Computed values

## bare (10-10) surface of AlN, ordered monolayer of the carboxylic acid C3H6O2 (R-COOH → RCOO* + H*, R = ethyl, H* on a surface anion)
rev-vdW-DF2 results
remark: this kind of calculation missed its lab check
optimal packing density among 2.59, 3.24 and 4.32 (lowest energy per molecule): 2.59 molecules/nm²

## bare WC(0001), ending in W, ordered monolayer of the carboxylic acid C7H6O2 (R-COOH → RCOO* + ½ H2, R = phenyl)
r2SCAN+rVV10 on rev-vdW-DF2 geometries results
remark: this kind of calculation missed its lab check; at one density or more, a carboxylate has bent over, and binds through its carbon too; at one density or more, a ring has leant over, and binds through its carbons
optimal packing density among 3.42, 3.9 and 4.55 (lowest energy per molecule): 3.90 molecules/nm²

## bare Ni(111) surface, ordered monolayer of the carboxylic acid C13H26O2 (R-COOH → RCOO* + ½ H2, R = dodecyl)
optB88-vdW on rev-vdW-DF2 geometries results
remark: this kind of calculation missed its lab check
optimal packing density among 3.85, 4.81 and 5.5 (lowest energy per molecule): 4.81 molecules/nm²

## bare tetragonal SrTiO3(001), TiO2-ended, ordered monolayer of the phosphonic acid C4H11O3P (R-PO(OH)2 → RPO3H* + H*, R = butyl, H* on a surface anion)
r2SCAN+rVV10 on rev-vdW-DF2 geometries results
remark: this kind of calculation missed its lab check; at one density or more, a proton has passed between the heads, so the equation gives their average form
optimal packing density among 2.2, 3.3 and 4.95 (lowest energy per molecule): 3.30 molecules/nm²

## wurtzite ZnO, clean (10-10) surface, ordered monolayer of the carboxylic acid C13H10O2 (R-COOH → RCOO* + H*, R = biphenyl-4-yl, H* on a surface anion)
BEEF-vdW on rev-vdW-DF2 geometries results
remark: this kind of calculation missed its lab check
optimal packing density among 2.39, 2.98 and 3.98 (lowest energy per molecule): 2.98 molecules/nm²

## bare Pt(111) surface, ordered monolayer of the sulfonic acid C8H18O3S (R-SO3H → RSO3* + ½ H2, R = octyl)
rev-vdW-DF2 results
remark: this kind of calculation missed its lab check; at one density or more, includes a rearrangement of the surface
optimal packing density among 3.75, 4.28 and 5 (lowest energy per molecule): 4.28 molecules/nm²

## uncoated hexagonal La2O3 (0001), ordered monolayer of the thiol C8H18S (R-SH → RS* + H*, R = octyl, H* on a surface anion)
r2SCAN+rVV10 on rev-vdW-DF2 geometries results
remark: this kind of calculation missed its lab check; at one density or more, includes a rearrangement of the surface
optimal packing density among 2.99, 3.74 and 4.99 (lowest energy per molecule): 3.74 molecules/nm²

## bare Nb(110) surface, ordered monolayer of the thiol C6H6S (R-SH → RS* + ½ H2, R = phenyl)
r2SCAN+rVV10 on rev-vdW-DF2 geometries results
remark: this kind of calculation missed its lab check; at one density or more, a ring has leant over, and binds through its carbons
optimal packing density among 3.72, 4.34 and 5.21 (lowest energy per molecule): 3.72 molecules/nm²

## bare (100) surface of TiN, ordered monolayer of the sulfonic acid C8H18O3S (R-SO3H → RSO3* + ½ H2, R = octyl)
optB88-vdW on rev-vdW-DF2 geometries results
remark: this kind of calculation missed its lab check
optimal packing density among 3.2, 3.74 and 4.48 (lowest energy per molecule): 3.20 molecules/nm²

## bare Ti(0001), ordered monolayer of the phosphonic acid C4H11O3P (R-PO(OH)2 → RPO3H* + ½ H2, R = butyl)
BEEF-vdW on rev-vdW-DF2 geometries results
remark: this kind of calculation missed its lab check; r2SCAN+rVV10's magnetism here may be an artefact; at one density or more, without spin, though the layer may be magnetic; at one density or more, a packing that reacted further is lower, so the layer may not last
optimal packing density among 3.37, 3.85 and 4.49 (lowest energy per molecule): 3.37 molecules/nm²

## bare Au(111) surface, ordered monolayer of the phosphonic acid C7H9O3P (R-PO(OH)2 → RPO3H* + ½ H2, R = benzyl)
optB88-vdW on rev-vdW-DF2 geometries results
remark: this kind of calculation missed its lab check; without the herringbone reconstruction
optimal packing density among 3.43, 3.92 and 4.58 (lowest energy per molecule): 3.43 molecules/nm²

## bare (100) surface of ZrN, ordered monolayer of the thiol C8H18S (R-SH → RS* + ½ H2, R = octyl)
optB88-vdW on rev-vdW-DF2 geometries results
remark: this kind of calculation missed its lab check
optimal packing density among 3.18, 3.82 and 4.77 (lowest energy per molecule): 3.82 molecules/nm²

## bare Ir(111) surface, ordered monolayer of the carboxylic acid C8H8O2 (R-COOH → RCOO* + ½ H2, R = benzyl)
optB88-vdW on rev-vdW-DF2 geometries results
remark: this kind of calculation missed its lab check
optimal packing density among 3.93, 4.49 and 5.24 (lowest energy per molecule): 3.93 molecules/nm²

## bare β-Mo2N(001), ordered monolayer of the carboxylic acid C5H10O2 (R-COOH → RCOO* + ½ H2, R = butyl)
optB88-vdW on rev-vdW-DF2 geometries results
remark: this kind of calculation missed its lab check; r2SCAN+rVV10's magnetism here may be an artefact
molecular surface concentration (3.69 or 5.54, whichever has the lower energy per molecule): 3.69 molecules/nm²

## bare Ta(110), ordered monolayer of the phosphonic acid C11H26NO3P (R-PO(OH)2 → RPO3H* + ½ H2, R = 11-aminoundecyl)
r2SCAN+rVV10 on rev-vdW-DF2 geometries results
remark: this kind of calculation missed its lab check
optimal packing density among 3.72, 4.35 and 5.21 (lowest energy per molecule): 3.72 molecules/nm²

## bare Co(0001) surface, ordered monolayer of the carboxylic acid C12H25NO2 (R-COOH → RCOO* + ½ H2, R = 11-aminoundecyl)
rev-vdW-DF2 results
remark: this kind of calculation missed its lab check
optimal packing density among 3.81, 4.76 and 5.44 (lowest energy per molecule): 4.76 molecules/nm²